Calculated properties

## Ba2RhNbO6 (Fm-3m)
PBEsol+DMFT results
largest local d moment surviving at long times in the paramagnet: 0.005 μB
maximum short-time (τ = 0) d-shell moment: 1.382 μB

## LiVOsSn (F-43m)
PBEsol+DMFT results
largest local d moment surviving at long times in the paramagnet: 0.053 μB
maximum short-time (τ = 0) d-shell moment: 1.851 μB

## Ru2GeAl (P4/mmm)
PBEsol+DMFT results
largest local d moment surviving at long times in the paramagnet: 0.092 μB
maximum short-time (τ = 0) d-shell moment: 1.408 μB
mass enhancement m*/m: 1.138

## TiFePt2 (Fmmm)
PBEsol+DMFT results
largest local d moment surviving at long times in the paramagnet: 2.362 μB
maximum short-time (τ = 0) d-shell moment: 2.639 μB

## Heusler Co2MnSb (Fm-3m), under 1.5 GPa
PBEsol+DMFT results
largest local d moment surviving at long times in the paramagnet: 3.586 μB
maximum short-time (τ = 0) d-shell moment: 3.724 μB

## Nb2C (P-3m1)
PBEsol+DMFT results
largest local d moment surviving at long times in the paramagnet: 0.000 μB
maximum short-time (τ = 0) d-shell moment: 1.681 μB
mass enhancement m*/m: 1.078

## ScCo3B2 (P6/mmm)
PBEsol+DMFT results
largest local d moment surviving at long times in the paramagnet: 0.118 μB
maximum short-time (τ = 0) d-shell moment: 1.409 μB
mass enhancement m*/m: 1.297

## Nb2Mn (I4/mmm)
PBEsol+DMFT results
largest local d moment surviving at long times in the paramagnet: 0.183 μB
maximum short-time (τ = 0) d-shell moment: 1.907 μB
mass enhancement m*/m: 1.218

## Rh3NiGa2 (P-3m1), +2.25% shear strain between [0001] and [11-20]
PBEsol+DMFT results
largest local d moment surviving at long times in the paramagnet: 0.574 μB
maximum short-time (τ = 0) d-shell moment: 1.190 μB
mass enhancement m*/m: 1.822

## FeIr3 (P4/mmm), (110) biaxial strain, ε = +3.6%
PBEsol+DMFT results
largest local d moment surviving at long times in the paramagnet: 1.336 μB
maximum short-time (τ = 0) d-shell moment: 2.245 μB
mass enhancement m*/m: 1.731

## L12 Pd3Sn
PBEsol+DMFT results
largest local d moment surviving at long times in the paramagnet: 0.018 μB
maximum short-time (τ = 0) d-shell moment: 0.674 μB
mass enhancement m*/m: 1.026

## BaAg2NbS4 (I222)
PBEsol+DMFT results
largest local d moment surviving at long times in the paramagnet: 0.773 μB
maximum short-time (τ = 0) d-shell moment: 1.730 μB
mass enhancement m*/m: 1.602

## MgSc3Ru2 (P4/mmm)
PBEsol+DMFT results
largest local d moment surviving at long times in the paramagnet: 0.049 μB
maximum short-time (τ = 0) d-shell moment: 1.430 μB
mass enhancement m*/m: 1.028

## L12 CrPd3 (Pm-3m)
PBEsol+DMFT results
remark: not the ground state
largest local d moment surviving at long times in the paramagnet: 4.282 μB
maximum short-time (τ = 0) d-shell moment: 4.379 μB

## hexagonal InFeO3, under 3 GPa
PBEsol+DMFT results
remark: not the ground state
largest local d moment surviving at long times in the paramagnet: 4.671 μB
maximum short-time (τ = 0) d-shell moment: 4.701 μB

## TiRhAg2Al8 (P422), lattice fixed to that of TiRhCu2Al8
PBEsol+DMFT results
largest local d moment surviving at long times in the paramagnet: 0.298 μB
maximum short-time (τ = 0) d-shell moment: 1.677 μB
mass enhancement m*/m: 1.093